r²SCAN run on low-density amorphous InGaZnO₄ (5.24 g/cm³), In atom (bonded to 4 O; to 5 O without the defect; 2.23 Å from the defect) at an O vacancy (charge +2; the missing O was bonded to 1 In and 3 Zn; nearest metals In at 2.2 Å, Zn at 2.3 Å, Zn at 2.4 Å, Zn at 2.5 Å and Ga at 3.6 Å) (remark: not checked against measurements; a learned potential made the glass; includes a lasting rearrangement of the glass; without the cell's charged background, about 0.2 eV higher per unit of positive charge; with the core hole its sign may differ) finished: initial-state In 1s binding-energy shift (relative to its element's mean in the defect-free film) = -0.02 eV, initial-state In 1s binding-energy shift (relative to the same atom without the defect) = 0.17 eV
r²SCAN run on glassy In₂O₃, In atom (bonded to 5 O; 2.68 Å from the defect) at interstitial H (charge -1; as H on metal; nearest metals In at 1.9 Å, In at 1.9 Å, In at 2.7 Å, In at 2.7 Å and In at 3.4 Å) (remark: not checked against measurements; a learned potential made the glass; usually not the lowest form at this charge; includes a lasting rearrangement of the glass; without the cell's charged background, about 0.2 eV higher per unit of positive charge; with the core hole its sign may differ) finished: initial-state In 1s binding-energy shift (relative to its element's mean in the defect-free film) = 0.10 eV, initial-state In 1s binding-energy shift (relative to the same atom without the defect) = 0.04 eV
r²SCAN run on amorphous In-Ga-Zn oxide (In:Ga:Zn = 4:1:1), In atom (bonded to 5 O and 1 H; to 6 O without the defect; 2.25 Å from the defect) at an O vacancy holding one H (charge +1; as H on metal; the missing O was bonded to 3 In and 1 Zn; nearest metals In at 2.0 Å, In at 2.2 Å, Zn at 2.3 Å, In at 2.4 Å and Zn at 3.2 Å) (remark: not checked against measurements; a learned potential made the glass; without the cell's charged background, about 0.2 eV higher per unit of positive charge; with the core hole its sign may differ) finished: initial-state In 1s binding-energy shift (relative to its element's mean in the defect-free film) = 0.57 eV, initial-state In 1s binding-energy shift (relative to the same atom without the defect) = 0.40 eV
r²SCAN run on a-In–Ga–Zn–O with cation ratio In:Ga:Zn = 1:1:4, In atom (bonded to 6 O; 3.61 Å from the defect) at interstitial H (charge -1; as H on metal; nearest metals In at 1.8 Å, In at 2.0 Å, Zn at 3.0 Å, Zn at 3.0 Å and Zn at 3.2 Å) (remark: not checked against measurements; a learned potential made the glass; usually not the lowest form at this charge; includes a lasting rearrangement of the glass; without the cell's charged background, about 0.2 eV higher per unit of positive charge; with the core hole its sign may differ) finished: initial-state In 1s binding-energy shift (relative to its element's mean in the defect-free film) = -0.49 eV, initial-state In 1s binding-energy shift (relative to the same atom without the defect) = -0.11 eV
r²SCAN run on amorphous InZnO_x (In/Zn = 1/3), In atom (with a share of the trapped electrons; neighbours O at 2.14, 2.17, 2.19 and 2.36 Å; nearest metal Zn at 2.94 Å; 1.86 Å from the defect) at an O vacancy (charge 0; the missing O was bonded to 1 In and 3 Zn; nearest metals Zn at 1.6 Å, Zn at 1.8 Å, In at 1.9 Å, Zn at 3.1 Å and Zn at 3.2 Å) (remark: not checked against measurements; a learned potential made the glass; it may ionize in a larger cell; with the core hole its sign may differ) finished: initial-state In 1s binding-energy shift (relative to its element's mean in the defect-free film) = 0.21 eV, initial-state In 1s binding-energy shift (relative to the same atom without the defect) = 0.19 eV
r²SCAN run on amorphous InZnO_x (In/Zn = 1/2), In atom (with a share of the trapped electrons; neighbours O at 2.14, 2.15 and 2.17 Å; nearest metal Zn at 2.63 Å; 1.3 Å from the defect) at an O vacancy (charge 0; the missing O was bonded to 1 In and 3 Zn; nearest metals In at 1.3 Å, Zn at 1.7 Å, Zn at 2.4 Å, Zn at 2.6 Å and Zn at 3.5 Å) (remark: not checked against measurements; a learned potential made the glass; with the core hole its sign may differ) finished: initial-state In 1s binding-energy shift (relative to its element's mean in the defect-free film) = 0.72 eV, initial-state In 1s binding-energy shift (relative to the same atom without the defect) = 0.63 eV
r²SCAN run on amorphous InGaO_x (In/Ga = 3/1), In atom (bonded to 5 O; to 4 O without the defect; 3.37 Å from the defect) at interstitial H (charge -1; as H on metal; nearest metals In at 1.8 Å, In at 1.9 Å, Ga at 3.1 Å, In at 3.2 Å and In at 3.4 Å) (remark: not checked against measurements; a learned potential made the glass; usually not the lowest form at this charge; includes a lasting rearrangement of the glass; without the cell's charged background, about 0.2 eV higher per unit of positive charge; with the core hole its sign may differ) finished: initial-state In 1s binding-energy shift (relative to its element's mean in the defect-free film) = 0.32 eV, initial-state In 1s binding-energy shift (relative to the same atom without the defect) = -0.22 eV
r²SCAN run on a-In–Ga–Zn–O with cation ratio In:Ga:Zn = 2:1:2, In atom (bonded to 5 O; 3.89 Å from the defect) at an O vacancy (charge +2; the missing O was bonded to 1 Ga and 3 Zn; nearest metals Ga at 1.8 Å, Zn at 2.0 Å, Zn at 2.2 Å, Zn at 2.7 Å and In at 3.6 Å) (remark: not checked against measurements; a learned potential made the glass; without the cell's charged background, about 0.2 eV higher per unit of positive charge; with the core hole its sign may differ) finished: initial-state In 1s binding-energy shift (relative to its element's mean in the defect-free film) = -0.30 eV, initial-state In 1s binding-energy shift (relative to the same atom without the defect) = 0.16 eV
r²SCAN run on a-In–Ga–Zn–O with cation ratio In:Ga:Zn = 5:1:6, In atom (bonded to 4 O; 1.78 Å from the defect) at an O vacancy (charge +2; the missing O was bonded to 4 In; nearest metals In at 1.8 Å, In at 2.2 Å, In at 2.2 Å, In at 2.8 Å and In at 3.6 Å) (remark: not checked against measurements; a learned potential made the glass; includes a lasting rearrangement of the glass; without the cell's charged background, about 0.2 eV higher per unit of positive charge; with the core hole its sign may differ) finished: initial-state In 1s binding-energy shift (relative to its element's mean in the defect-free film) = 0.46 eV, initial-state In 1s binding-energy shift (relative to the same atom without the defect) = 0.44 eV
r²SCAN run on a-In–Ga–Zn–O with cation ratio In:Ga:Zn = 10:1:1, In atom (bonded to 6 O; 3.66 Å from the defect) at interstitial H (charge -1; as a hydroxyl; nearest metals In at 2.5 Å, In at 2.6 Å, In at 2.8 Å, In at 2.8 Å and Zn at 3.4 Å) (remark: not checked against measurements; a learned potential made the glass; it may ionize in a larger cell; metals trap two of the electrons, and in HSE06 such forms are almost never as stable as charge +1; without the cell's charged background, about 0.2 eV higher per unit of positive charge; with the core hole its sign may differ) finished: initial-state In 1s binding-energy shift (relative to its element's mean in the defect-free film) = -0.33 eV, initial-state In 1s binding-energy shift (relative to the same atom without the defect) = -0.30 eV
r²SCAN run on a-In–Ga–Zn–O with cation ratio In:Ga:Zn = 4:2:3, In atom (bonded to 5 O; to 6 O without the defect; 2.51 Å from the defect) at an O vacancy holding one H (charge +1; as H on metal; the missing O was bonded to 1 In, 1 Ga and 2 Zn; nearest metals Zn at 1.8 Å, Zn at 2.1 Å, In at 2.5 Å, Ga at 2.9 Å and Zn at 3.4 Å) (remark: not checked against measurements; a learned potential made the glass; without the cell's charged background, about 0.2 eV higher per unit of positive charge; with the core hole its sign may differ) finished: initial-state In 1s binding-energy shift (relative to its element's mean in the defect-free film) = 0.15 eV, initial-state In 1s binding-energy shift (relative to the same atom without the defect) = 0.22 eV
r²SCAN run on amorphous InGaO_x (In/Ga = 1/1), In atom (bonded to 6 O; 2.89 Å from the defect) at an O vacancy holding two H (charge +2; as one H on metal and a hydroxyl; the missing O was bonded to 1 In and 2 Ga; nearest metals Ga at 1.8 Å, Ga at 1.9 Å, In at 2.4 Å, Ga at 3.4 Å and In at 3.8 Å) (remark: not checked against measurements; a learned potential made the glass; without the cell's charged background, about 0.2 eV higher per unit of positive charge; with the core hole its sign may differ) finished: initial-state In 1s binding-energy shift (relative to its element's mean in the defect-free film) = -0.43 eV, initial-state In 1s binding-energy shift (relative to the same atom without the defect) = -0.11 eV
r²SCAN run on a-In–Ga–Zn–O with cation ratio In:Ga:Zn = 1:1:2, In atom (bonded to 5 O; 2.95 Å from the defect) at interstitial H (charge -1; as H on metal; nearest metals Ga at 1.6 Å, Zn at 1.9 Å, Zn at 2.3 Å, In at 3.0 Å and Zn at 3.2 Å) (remark: not checked against measurements; a learned potential made the glass; usually not the lowest form at this charge; includes a lasting rearrangement of the glass; without the cell's charged background, about 0.2 eV higher per unit of positive charge; with the core hole its sign may differ) finished: initial-state In 1s binding-energy shift (relative to its element's mean in the defect-free film) = 0.13 eV, initial-state In 1s binding-energy shift (relative to the same atom without the defect) = -0.20 eV
r²SCAN run on a-In–Ga–Zn–O with cation ratio In:Ga:Zn = 1:2:1, In atom (with a share of the trapped electrons; neighbours O at 2.08, 2.17, 2.34 and 2.34 Å; nearest metal In at 2.73 Å; 3.35 Å from the defect) at an O vacancy holding one H (charge -1; as H on metal; the missing O was bonded to 1 Ga and 3 Zn; nearest metals Zn at 1.7 Å, Zn at 1.8 Å, Zn at 2.3 Å, Ga at 2.8 Å and In at 3.5 Å) (remark: not checked against measurements; a learned potential made the glass; metals trap two of the electrons, and in HSE06 such forms are almost never as stable as charge +1; without the cell's charged background, about 0.2 eV higher per unit of positive charge; with the core hole its sign may differ) finished: initial-state In 1s binding-energy shift (relative to its element's mean in the defect-free film) = 0.09 eV, initial-state In 1s binding-energy shift (relative to the same atom without the defect) = 0.21 eV
r²SCAN run on a-In–Ga–Zn–O with cation ratio In:Ga:Zn = 2:1:1, In atom (bonded to 5 O; 2.57 Å from the defect) at an O vacancy holding one H (charge +1; as H on metal; the missing O was bonded to 2 In and 2 Zn; nearest metals Zn at 1.8 Å, Zn at 2.0 Å, In at 2.3 Å, In at 2.6 Å and Ga at 3.4 Å) (remark: not checked against measurements; a learned potential made the glass; without the cell's charged background, about 0.2 eV higher per unit of positive charge; with the core hole its sign may differ) finished: initial-state In 1s binding-energy shift (relative to its element's mean in the defect-free film) = 0.45 eV, initial-state In 1s binding-energy shift (relative to the same atom without the defect) = 0.31 eV
r²SCAN run on amorphous In-Ga oxide (In:Ga = 1:2), In atom (with a share of the trapped electrons; neighbours O at 2.14, 2.18 and 2.31 Å; nearest metal Ga at 2.70 Å; 3.66 Å from the defect) at interstitial H (charge -1; as a hydroxyl; nearest metals In at 2.6 Å, In at 2.8 Å, Ga at 2.9 Å, Ga at 3.0 Å and Ga at 3.4 Å) (remark: not checked against measurements; a learned potential made the glass; metals trap two of the electrons, and in HSE06 such forms are almost never as stable as charge +1; without the cell's charged background, about 0.2 eV higher per unit of positive charge; with the core hole its sign may differ) finished: initial-state In 1s binding-energy shift (relative to its element's mean in the defect-free film) = 0.73 eV, initial-state In 1s binding-energy shift (relative to the same atom without the defect) = 0.43 eV
r²SCAN run on a-In–Ga–Zn–O with cation ratio In:Ga:Zn = 3:1:1, In atom (neighbours O at 2.03, 2.04, 2.08 and 2.12 Å; nearest metal In at 3.22 Å; 2.35 Å from the defect) at an O vacancy (charge +2; the missing O was bonded to 4 In; nearest metals In at 2.4 Å, Ga at 2.4 Å, In at 2.6 Å, In at 2.7 Å and In at 2.7 Å) (remark: not checked against measurements; a learned potential made the glass; the structure isn't a minimum in HSE06; without the cell's charged background, about 0.2 eV higher per unit of positive charge; with the core hole its sign may differ) finished: initial-state In 1s binding-energy shift (relative to its element's mean in the defect-free film) = 0.85 eV, initial-state In 1s binding-energy shift (relative to the same atom without the defect) = 0.72 eV
r²SCAN run on a-In–Ga–Zn–O with cation ratio In:Ga:Zn = 1:3:6, In atom (bonded to 5 O; 3.92 Å from the defect) at an O vacancy (charge +2; the missing O was bonded to 1 In and 2 Zn; nearest metals In at 2.3 Å, Zn at 2.6 Å, Zn at 2.9 Å, Zn at 2.9 Å and Zn at 3.1 Å) (remark: not checked against measurements; a learned potential made the glass; without the cell's charged background, about 0.2 eV higher per unit of positive charge; with the core hole its sign may differ) finished: initial-state In 1s binding-energy shift (relative to its element's mean in the defect-free film) = -0.22 eV, initial-state In 1s binding-energy shift (relative to the same atom without the defect) = 0.08 eV
r²SCAN run on a-In–Ga–Zn–O with cation ratio In:Ga:Zn = 3:1:2, In atom (neighbours O at 2.12, 2.23, 2.25, 2.25 and 2.32 Å; H at 1.78 Å; nearest metal Zn at 3.06 Å; 1.78 Å from the defect) at interstitial H (charge -1; as H on metal; nearest metals In at 1.8 Å, In at 2.0 Å, In at 2.8 Å, In at 3.0 Å and In at 3.4 Å) (remark: not checked against measurements; a learned potential made the glass; usually not the lowest form at this charge; includes a lasting rearrangement of the glass; without the cell's charged background, about 0.2 eV higher per unit of positive charge; with the core hole its sign may differ) finished: initial-state In 1s binding-energy shift (relative to its element's mean in the defect-free film) = 0.02 eV, initial-state In 1s binding-energy shift (relative to the same atom without the defect) = -0.14 eV
r²SCAN run on a-In–Ga–Zn–O with cation ratio In:Ga:Zn = 5:1:3, In atom (bonded to 6 O; 2.73 Å from the defect) at an O vacancy holding two H (charge +2; as one H on metal and a hydroxyl; the missing O was bonded to 3 In and 1 Zn; nearest metals In at 2.0 Å, In at 2.5 Å, In at 2.6 Å, Zn at 2.6 Å and In at 3.6 Å) (remark: not checked against measurements; a learned potential made the glass; without the cell's charged background, about 0.2 eV higher per unit of positive charge; with the core hole its sign may differ) finished: initial-state In 1s binding-energy shift (relative to its element's mean in the defect-free film) = 0.09 eV, initial-state In 1s binding-energy shift (relative to the same atom without the defect) = 0.30 eV